Calculated properties

crystal, symmetry, experiment, theory, result
PrPaNi₂In, "Cmmm, no. 65", -, DFT (r2SCAN), D_calc 9.69 g/cm3; signed distance to the hull of all other phases (positive above) 31 meV per atom; electronic density of states at the Fermi level N(EF) 0.75 per eV per atom
normal spinel Mg2TiO4, Fd-3m, "density 3.52 g/cm³ (single crystal, synthetic octahedral crystals, specific gravity)", r2SCAN+U+rVV10, D_calc 3.64 g/cm3